Simulation summary

crystal  space group  system  functional  result  lab value
Bi4Te3  #12  -  GGA-PBEsol  unit cell dimension a 7.670 angstrom; cell length b 4.445 angstrom; lattice constant c 14.10 angstrom; crystal density 8.557 g/cm3; average nearest-neighbor distance 3.092 angstrom; mean separation ⟨d⟩ between bismuth and its 3 closest neighbors 3.065 angstrom  Bi4Te3 (pilsenite, R-3m): density = 8.45 g/cm³
L12 NbAl3  -  -  r²SCAN  unit cell dimension a 3.970 angstrom; crystal density 4.615 g/cm3; average nearest-neighbor distance 2.807 angstrom; mean separation ⟨d⟩ between niobium and its 12 closest neighbors 2.807 angstrom  NbAl3 (DO22, I4/mmm): density = 4.5 g/cm³ (approximate)
Ca2Ag4ZnAl3  #115  Pb_Ag (site 3 of 3), substitution level 1/16  r²SCAN  unit cell dimension a 4.394 angstrom; lattice constant c 10.85 angstrom; mean dopant–neighbour distance over the 5 closest atoms 2.824 angstrom; relative change in volume per atom 1.575 %  -
Ru2Ir3Zn  #123  Mn_Ru, 25% Mn substitution  GGA-PBEsol  unit cell dimension a 2.692 angstrom; lattice constant c 11.20 angstrom; mean dopant–neighbour distance over the 12 closest atoms 2.651 angstrom; relative change in volume per atom -1.302 %  -
K2HgSnSe4  #121  Bi_Hg, substitution level 1/4  r²SCAN  unit cell dimension a 8.077 angstrom; lattice constant c 7.207 angstrom; mean dopant–neighbour distance over the 4 closest atoms 2.884 angstrom; relative change in volume per atom 1.095 %  -
KLaO2  #194  Ca_K, substitution level 1/8  r²SCAN  unit cell dimension a 3.694 angstrom; lattice constant c 12.30 angstrom; mean dopant–neighbour distance over the 6 closest atoms 2.584 angstrom; relative change in volume per atom -2.659 %  -
PbClBr  #62  -  HSE  unit cell dimension a 7.896 angstrom; cell length b 4.619 angstrom; lattice constant c 9.505 angstrom; crystal density 6.181 g/cm3; average nearest-neighbor distance 2.910 angstrom; minimum nearest-neighbour distance 2.890 angstrom  -
AgSbO3  #12  As_Sb, substitution level 1/6  HSE  unit cell dimension a 5.328 angstrom; cell length b 9.058 angstrom; lattice constant c 6.273 angstrom; mean dopant–neighbour distance over the 6 closest atoms 1.849 angstrom; relative change in volume per atom -2.540 %  -
Fe6Co2PdNi3  #10  Ru_Co, substitution level 1/4  GGA-PBEsol  unit cell dimension a 5.033 angstrom; cell length b 3.567 angstrom; lattice constant c 7.915 angstrom; mean dopant–neighbour distance over the 12 closest atoms 2.553 angstrom; relative change in volume per atom 0.696 %  -
SnPtSe4  #164  Sb_Sn, substitution level 1/4  r2SCAN+rVV10  unit cell dimension a 3.779 angstrom; lattice constant c 11.63 angstrom; mean dopant–neighbour distance over the 6 closest atoms 2.756 angstrom; relative change in volume per atom 0.296 %  -
Pt2SnSb3  #6  Pb_Sb (site 3 of 3), 4.17% Pb substitution  r²SCAN  unit cell dimension a 5.375 angstrom; cell length b 3.997 angstrom; lattice constant c 6.627 angstrom; mean dopant–neighbour distance over the 4 closest atoms 2.806 angstrom; relative change in volume per atom 0.262 %  -
Y3SbO7  #63  As_Sb, substitution level 1/4  HSE  unit cell dimension a 7.374 angstrom; cell length b 10.41 angstrom; lattice constant c 7.396 angstrom; mean dopant–neighbour distance over the 6 closest atoms 1.845 angstrom; relative change in volume per atom -1.639 %  -